DFT results

Within TASK, V_O near the amorphous-Al$_2$O$_3$/ZnO(11$\bar{2}$0) interface (5.3 Å into the amorphous Al2O3 from interface 1, at a site bonded to 3 Al) (remark: one site in one model; one charge is only metastable; includes a wider rearrangement of the stack; not converged with the cell's size; a lower structure may be missing; the same calculation in HSE06 missed its lab check) is found to have a transition level above valence band of ZnO (+2/+1) of 3.85 eV and a transition level above valence band of ZnO (+2/0) of 2.90 eV.